According to r2SCAN+rVV10, C$_{4}$H$_{10}$N$_{2}$O$_{10}$Zn in C2/c has an average on-site force constant of N of 936 N/m, an average on-site force constant of H of 240 N/m, an average on-site force constant of Zn of 147 N/m, an average on-site force constant of C of 812 N/m and an average on-site force constant of O of 434 N/m.
At the r2SCAN level, La$_{2}$WN$_{4}$ in Fddd (at 600 K) shows a κ$_{L}$ along a of 2.7 W/m·K, a phonon thermal conductivity along b of 3.2 W/m·K and a lattice thermal conductivity along the c axis of 3.2 W/m·K.
At the r2SCAN+U level, Mn$_{2}$Pd$_{3}$O$_{8}$ in C2/m (at 300 K) shows a median speed of heat-carrying phonons along the highest-κ direction of 2.7 km/s and a τ$_{median}$ of heat carriers along the axis of largest κ of 23 ps.
At the r2SCAN + spin-orbit coupling level, holes in Dy2O2S in P-3m1 shows a maximum power factor per unit relaxation time (PF/τ) at 300 K of 11 ×10¹⁰ W/(m K² s), a maximum power factor per unit relaxation time (PF/τ) at 600 K of 28 ×10¹⁰ W/(m K² s) and a maximum power factor per unit relaxation time (PF/τ) at 900 K of 42 ×10¹⁰ W/(m K² s).
At the r2SCAN + spin-orbit coupling level, hole transport in rock-salt GaN in Fm$\bar{3}$m (remark: The undoped crystal's own electrons and holes change the coefficient by 10 μV/K or more up to 10¹⁸ per cm³ at 900 K, and the second set's often at heavier doping and lower temperature too. Those values hang on the gap, and on giving electrons and holes the same relaxation time. r2SCAN usually makes a gap too narrow. HSE06 gives these bands a gap of 1.90 eV) shows a maximum power factor per unit relaxation time (PF/τ) at 300 K of 100 ×10¹⁰ W/(m K² s), a maximum power factor per unit relaxation time (PF/τ) at 600 K of 230 ×10¹⁰ W/(m K² s) and a maximum power factor per unit relaxation time (PF/τ) at 900 K of 320 ×10¹⁰ W/(m K² s).
According to r2SCAN, Cs$_{2}$CaH$_{4}$ in I4/mmm has a specific isochoric heat capacity c$_{v}$ at T = 298 K of 0.388 J/g·K.
According to r2SCAN, Ti(PO$_{4}$)F in C2/c (at 300 K) has a κ$_{L}$ along a of 10 W/m·K, a phonon thermal conductivity along b of 3.6 W/m·K and a lattice thermal conductivity along the c axis of 8.6 W/m·K.
According to r2SCAN+rVV10, Nb$_{3}$Te$_{4}$ in P6$_{3}$/m (at 300 K) (remark: metallic, and in good metals electrons carry most of the heat; the lattice part leaves out scattering by electrons, so may be too high) has a κ$_{e}$ at 300 K (Wiedemann–Franz, r2SCAN) of 1.6 W/m·K, a κ$_{lat}$ of 3.1 W/m·K, an isotopically pure lattice thermal conductivity of 3.1 W/m·K, a lattice thermal conductivity at a grain size of 100 nm of 2.0 W/m·K, a lattice thermal diffusivity of 2.0 mm²/s, an isochoric heat capacity per unit volume of 1.52 MJ/(m³ K) and a mode-heat-capacity-weighted average anharmonic linewidth as a percentage of frequency of 1.3.
At the r2SCAN level, BaPtGeO$_{6}$ in P312 (at 300 K) shows a median phonon mean free path for heat conduction of 22 nm, a median group velocity v$_{g}$ of the heat carriers of 2.3 km/s and a median lifetime of heat-carrying phonons of 10 ps.
At the r2SCAN level, Ca$_{2}$MnN$_{3}$ in C2/c shows a 1D u$_{rms}$(Ca) at 0 K of 0.049 angstrom, a 1D u$_{rms}$(Mn) at 0 K of 0.036 angstrom and a 1D u$_{rms}$(N) at 0 K of 0.062 angstrom.
At the r2SCAN level, CaBi$_{2}$PdO$_{6}$ in R3 shows a largest longitudinal component of the piezoelectric stress tensor in any direction of 4.72 C/m2, a hydrostatic d coefficient magnitude of 20.6 pC/N, a maximum longitudinal piezoelectric voltage coefficient of 113 mV m/N, a highest thickness coupling coefficient k_t² of 29.1 %, a maximum thickness-shear electromechanical coupling coefficient k² of 62.5 % and a maximum effective transverse piezoelectric stress constant of a clamped thin film of 7.78 C/m2.
At the r2SCAN level, YCrS$_{3}$ in Pnma shows an average phonon frequency of the Y atoms of 138 cm^-1, an average phonon frequency of the Cr atoms of 217 cm^-1 and an average phonon frequency of the S atoms of 248 cm^-1.
At the HSE06 level, CsSn2(AsO4)3 in R-3c shows an electronic contribution to the dielectric constant of 2.94, a real part of the refractive index of 1.71, a birefringence Δn of 0.038, a below-gap reflectance of 0.069 and an electronic polarisability of 26.1 Å³ per formula unit.
According to r2SCAN, ZnInPS in R3m has a specific isochoric heat capacity c$_{v}$ at T = 298 K of 0.372 J/g·K.
At the r2SCAN + spin-orbit coupling level, hole transport in SrZn$_{2}$N$_{2}$ in P$\bar{3}$m1 (remark: The undoped crystal's own electrons and holes change the coefficient by 10 μV/K or more up to 10¹⁸ per cm³ at 900 K, and the second set's often at heavier doping and lower temperature too. Those values hang on the gap, and on giving electrons and holes the same relaxation time. r2SCAN usually makes a gap too narrow. HSE06 gives these bands a gap of 1.65 eV) shows a largest ratio of power factor to scattering time at 300 K with a thermopower of at least 100 μV/K in magnitude of 10 ×10¹⁰ W/(m K² s).
According to r2SCAN, forsterite (Mg$_{2}$SiO$_{4}$) (at 600 K) has a median phonon mean free path for heat conduction of 11 nm, a median group velocity v$_{g}$ of the heat carriers of 4.8 km/s and a median lifetime of heat-carrying phonons of 2.1 ps.
At the r2SCAN level, SrIn$_{2}$O$_{4}$ in Fd$\bar{3}$m (at 300 K) shows a median phonon mean free path for heat conduction of 83 nm, a median group velocity v$_{g}$ of the heat carriers of 2.8 km/s and a median lifetime of heat-carrying phonons of 23 ps.
According to r2SCAN+U, MnSc$_{2}$TeO$_{8}$ in Cmmm (at 300 K) has a median phonon mean free path for heat conduction of 58 nm, a median group velocity v$_{g}$ of the heat carriers of 3.9 km/s and a median lifetime of heat-carrying phonons of 14 ps.
At the HSE06 + spin-orbit coupling level, hole transport in CuC$_{4}$ONH$_{7}$Cl in C2/m (remark: The holes are so heavy that they may hop rather than move in bands, which the calculation assumes) shows an absolute Seebeck coefficient S(T = 900 K) at doping level N = 1e+18 cm⁻³ of 786 uV/K, an absolute Seebeck coefficient S(T = 900 K) at doping level N = 1e+19 cm⁻³ of 587 uV/K, an absolute Seebeck coefficient S(T = 900 K) at doping level N = 1e+20 cm⁻³ of 388 uV/K and an absolute Seebeck coefficient S(T = 900 K) at doping level N = 1e+21 cm⁻³ of 182 uV/K.
At the PBEsol + spin-orbit coupling level, beta-WB shows an a-axis resistivity at 300 K of 18 μΩ cm, a ρ (I ∥ b) at 300 K of 14 μΩ cm and a c-axis resistivity at 300 K of 13 μΩ cm. Experimentally, WB (Cmcm) has a resistivity of 86 μΩ cm (β) and a resistivity of 25 μΩ cm (β, orthorhombic Bf CrB-type).
At the r2SCAN level, the Cu 2p XPS peak of chalcopyrite CuBSe$_{2}$ (reference: copper, in space group 225) shows a core-level binding energy referenced to the VBM of 932.71 eV, a BE shift of 0.01 eV, an initial-state term of the binding energy shift ΔE$_{B}$ of -1.07 eV and a final-state relaxation component of ΔBE of 1.07 eV.
According to r2SCAN+U, TbFeO3 in Pnma has a √⟨u_a²⟩ of Tb at 298 K of 0.062 angstrom, a root mean square displacement (RMSD) of Tb along the crystallographic b axis at 298 K of 0.070 angstrom, a root-mean-square displacement of terbium along the c axis at 298 K of 0.069 angstrom, a √⟨u_a²⟩ of Fe at 298 K of 0.063 angstrom, a root mean square displacement (RMSD) of Fe along the crystallographic b axis at 298 K of 0.061 angstrom and a root-mean-square displacement of iron along the c axis at 298 K of 0.063 angstrom.
At the r2SCAN+rVV10 level, Ba$_{2}$MnS$_{3}$ in Pnma shows a distance between the nearest manganese and sulfur atoms of 2.39 angstrom and a distance between the nearest barium and sulfur atoms of 3.09 angstrom.
According to r2SCAN, Ba$_{3}$La$_{4}$O$_{9}$ in R3 has a spontaneous polarization P$_{s}$ of 9.9 μC cm⁻², a barrier height for polarisation switching, upper bound of 1.0 meV atom⁻¹, an upper bound on the polar well depth of 1.0 meV atom⁻¹, an intrinsic coercive field E$_{c}$ (upper bound) of 1.3 MV/cm and an E$_{nonpolar}$ − E$_{polar}$ of 1.0 meV atom⁻¹.